Simulation summary

compound; symmetry; case; functional; remark; result
Cu; Fm-3m; Ar trapped at a vacancy; r2SCAN; "not checked against measurements; the small cell strains the interstitial, raising its energy"; "log10 of the vacancy-to-host-atom ratio at which half of the argon is trapped at 100 °C -57.2; log10 of the vacancy-to-host-atom ratio at which half of the argon is trapped at 400 °C -31.3; log10 of the vacancy-to-host-atom ratio at which half of the argon is trapped at 800 °C -19.2"
third transition state in the aqueous cleavage of the Si-O bond of SiF3-OSi(CH3)3 (a cluster model of a silylated oxide or low-k film) by F⁻; -; "3 further explicit waters, etchant at 1 mol/L, associative path; at this point: 3 H transfers"; ωB97M-V/SMD//B3LYP-D4; -; "bond order (Wiberg) of the Si–O linkage to the departing fragment 0.51; IAO atomic charge at the Si centre 1.95 e; IAO-derived partial atomic charge on the O being displaced -0.97 e"
barium-doped TiO2 anatase with interstitial hydrogen (1 Ba in place of Ti and 2 H_int in 8 formula units); -; lowest arrangement found, stress-free, space group Cm; r2SCAN+rVV10; not checked against measurements; "mean distance between titanium and its coordinating neighbours 1.934 Å; smallest nearest-neighbor distance around Ti 1.795 Å; effective coordination number of Ti 5.6; largest Ti displacement magnitude u_max from ideal positions 0.36 Å; mean distance between barium and its coordinating neighbours 2.608 Å; smallest nearest-neighbor distance around Ba 2.561 Å"
(22-43) twin boundary of MoP in its WC-type structure; -; -; r2SCAN; -; distance from the center of the largest interstitial hole to the nearest nucleus 2.27 Å
monoclinic HfO2; -; O vacancy next to O-site N (V_O–N_O), charge 0, spin 1/2, on the O site with 4 Hf at a mean 2.20 Å and the O site with 3 Hf at a mean 2.08 Å, about C1 symmetry, nucleus: Hf with 5 O at 2.07 to 2.17 Å and 1 N at 2.12 Å, 4.1 Å from the atom with the most spin; HSE06; "hardly checked against measurements for such a metal; the orbital term is left out, and may be large; the isotropic part lacks core polarization"; "A_iso(¹⁷⁷Hf) 63.8 MHz; ¹⁷⁷Hf anisotropic hyperfine parameter b (A∥ = a + 2b) 6.36 MHz"
gaseous Al(PH3); -; name: (phosphine)aluminium; ωB97X-D3(BJ); -; d(Al–P) 2.564 Å
CH3CHCH* dissociation to CH3CCH* + H* at the (211) surface of rhodium; -; -; rev-vdW-DF2; this method missed its lab check; forward activation barrier from the adsorbed reactant 0.36 eV
bare W(110); -; "MoCl5 adsorbed on a full inhibitor layer of methanethiol (bound by MeSH → CH3S* + ½ H2; 8.1 per nm²), 1.48 nm² cell"; transition-state theory on optB88-vdW//r2SCAN+rVV10; "not checked against measurements; each molecule is taken to wait as the bound ion; the adsorbed precursor is ionized, so this holds only at about one per cell; with estimated vibrations"; "Arrhenius E_des for intact molecular desorption at 400 °C 1.95 eV; log10 of the rate coefficient for molecular desorption in s⁻¹ at 250 °C -2.0; log10 of the rate coefficient for molecular desorption in s⁻¹ at 400 °C 2.3; log10 of the rate coefficient for molecular desorption in s⁻¹ at 550 °C 4.9"
Ti(OiPr)4 adsorbed on bare Mo(110); -; coverage 0.65 per nm², intact; r2SCAN+rVV10; this method missed its lab check; E_slab+ads − E_slab − E_ads,free -3.67 eV
second intermediate in the aqueous cleavage of the Si-O bond of SiF3-OSO2OH (a cluster model of SiO2 in sulfuric acid) by acid hydrolysis with H3O⁺; -; "3 further explicit waters, etchant at 1 mol/L, associative path; at this point: adduct"; B3LYP-D4/C-PCM; -; Si–O(leaving group) distance 1.812 Å
gas-phase electron-impact dissociative ionization Mo(O2CH) + e⁻ → O2CH⁺ (rearranged) + Mo + 2e⁻; -; -; PBE0-D3(BJ)//ωB97X-D3(BJ); not checked against measurements; thermochemical threshold Eth(0 K) 11.16 eV
otherwise hydrogen-covered silicon (110) face; -; band of the bend of GeH bonded to Ge and two Si (2 modes per cell) at the reacting site after the step SiH2Cl2(g) → SiHCl2* + H* (at two bonded surface atoms (bare Ge and bare Ge)), 1.3 nm² cell; PBEsol; "not checked against measurements; the product may have lower forms"; IR intensity per cell with the field normal to the surface 0.4 km/mol
an O vacancy near the interface of orthorhombic Hf0.5Zr0.5O2(100) on amorphous SiO2; -; 5.9 Å into the orthorhombic Hf0.5Zr0.5O2 from interface 1, total charge +1, reaction: H in the O vacancy → the vacancy + H on a nearby anion; HISS + transition-state theory with a kT/h prefactor; "one path at one site in one model; not checked against measurements"; "log10(kf/s⁻¹) with zero-point energy correction at 125 °C -25.4; log10(kf/s⁻¹) with zero-point energy correction at 400 °C -9.5"
the reaction CH3NH* → CH3* + NH* on Si-terminated NiSi2(111); -; -; r2SCAN+rVV10//rev-vdW-DF2; the same calculation in rev-vdW-DF2 missed its lab check; forward activation barrier from the adsorbed reactant 2.84 eV
GaN(10-10) (clean surface); -; "C atom (in C3H9Si; bonded to 3 H and Si; C-Si 1.86 Å; one of 2 alike) of the adsorbed product of the step SiMe3(NMe2) → SiMe3* + NMe2*, coverage 1.01 per nm²"; HSE06 ΔSCF on r2SCAN+rVV10 geometries; "its lab check passed, but had no case like this; the product may have lower forms"; EB(C 1s) (adsorbate-free surface E_vac = 0, calibrated to one experimental line) 288.60 eV
low-density a-InGaZnO4 (ρ = 5.53 g/cm³); -; "O atom (neighbours Zn at 2.01 Å (which has 5 O), Zn at 2.05 Å (4 O), In at 2.16 Å (5 O), In at 2.16 Å (4 O); 3.52 Å from the defect) at an O vacancy (charge +1; the missing O was bonded to 3 In and 1 Zn; nearest metals In at 1.9 Å, Zn at 2.2 Å, In at 2.5 Å, In at 2.8 Å and In at 2.9 Å)"; HSE06 on r2SCAN geometries; "not checked against measurements; a learned potential made the glass; this form is never the stable one in HSE06"; "isotropic component of the ¹⁷O hyperfine tensor -92.0 MHz; ¹⁷O HFC tensor principal value of least magnitude -78.0 MHz; principal ¹⁷O hyperfine coupling constant of intermediate magnitude -78.0 MHz; ¹⁷O hyperfine coupling Azz (largest-magnitude principal value) -119 MHz"